When InVSbF6 (P3, #143) is calculated with r²SCAN+U+rVV10, the nearest neighbours (Sb–F) is 2.03 Å, the nearest neighbours (V–F) is 2.04 Å and the nearest neighbours (In–F) is 2.44 Å.

We ran r²SCAN+rVV10 on Ca2InBr5 (Cmcm, #63) and found that its nearest neighbours (Ca–Br) is 2.83 Å and its nearest neighbours (In–Br) is 3.05 Å.

We ran DFT (r2SCAN) on MnRuRh4 (P4/mmm) and found that its nearest neighbours (Mn–Rh) is 2.63 Å and its nearest neighbours (Ru–Rh) is 2.66 Å.

When In3Sn2Bi (P21/m, #11) is calculated with DFT (r2SCAN), the nearest neighbours (Sn–Sn) is 2.98 Å, the nearest neighbours (In–In) is 3.02 Å, the nearest neighbours (In–Bi) is 3.05 Å and the nearest neighbours (In–Sn) is 3.10 Å.

When Ac2HfO2N2 (I4/mmm, #139) is calculated with DFT (r2SCAN), the nearest neighbours (Hf–N) is 2.13 Å, the nearest neighbours (Hf–O) is 2.19 Å and the nearest neighbours (Ac–O) is 2.47 Å.

When Ca2Ni4RuGe3 (P-4m2, #115) is calculated with DFT (r2SCAN), the nearest neighbours (Ni–Ge) is 2.37 Å, the nearest neighbours (Ni–Ru) is 2.40 Å and the nearest neighbours (Ca–Ni) is 3.07 Å.

We ran DFT (r2SCAN) on BaCa4Mg (Pmma, #51) and found that its nearest neighbours (Ca–Mg) is 3.44 Å and its nearest neighbours (Ba–Mg) is 3.92 Å.

When ErIrGe (Pnma, #62) is calculated with DFT (r2SCAN), the nearest neighbours (Ir–Ge) is 2.53 Å and the nearest neighbours (Er–Ge) is 2.94 Å.

We ran DFT (r2SCAN) on Zr8Co2IrCu (C222, #21) and found that its nearest neighbours (Zr–Co) is 2.73 Å, its nearest neighbours (Zr–Ir) is 2.75 Å, its nearest neighbours (Co–Cu) is 2.76 Å and its nearest neighbours (Zr–Cu) is 2.77 Å.

When C28H28N2Ni2O14 (P-1, #2) is calculated with r²SCAN+rVV10, the nearest neighbours (H–O) is 0.98 Å, the nearest neighbours (H–C) is 1.08 Å, the nearest neighbours (C–O) is 1.25 Å, the nearest neighbours (N–C) is 1.34 Å, the nearest neighbours (C–C) is 1.38 Å and the nearest neighbours (Ni–O) is 1.99 Å.

We ran DFT (r2SCAN) on CaAl (Cmcm, #63) and found that its nearest neighbours (Al–Al) is 2.70 Å and its nearest neighbours (Ca–Al) is 3.22 Å.

We ran r²SCAN+rVV10 on Cs4SrSn3Te9 (R3, #146) and found that its nearest neighbours (Sn–Te) is 2.71 Å, its nearest neighbours (Sr–Te) is 3.33 Å and its nearest neighbours (Cs–Te) is 3.90 Å.